Computed values

Formula & Space group & Method & DOS near E$_F$ (about ±0.2 eV) [states/eV per atom] & avg. Fermi velocity v$_F$ [10⁵ m/s] \\
\hline
cubic Ag1 Hg1 Mg1 Sn1 & F$\bar{4}$3m, no. 216 & revPBE+D3(BJ) & 0.481 & 10.33 \\
orthorhombic Bi1 Cd1 Sb1 Sn1 & Pmm2, no. 25 & rev-vdW-DF2 & 0.460 & 6.904 \\